Calculated properties

crystal & symmetry & theory & shear modulus (Hill average) [GPa] & Young's modulus (Hill average) [GPa] & highest zone-centre vibration of the computed cell [cm⁻¹] & energy of mixing from HgTe and MgTe in the F-43m structure [meV/atom] & Poisson's ratio (Hill average) & longitudinal speed of sound in a polycrystal [km/s] \\
\hline
Mg3HgTe4 & P-43m & PBEsol & 11.99 & 32.50 & 264.5 & 8.977 & 0.355 & 3.327 \\